Computed values

Compound  Space group  Method  B_0 [GPa]
Y3ScIr4  P4/mmm  r2SCAN  148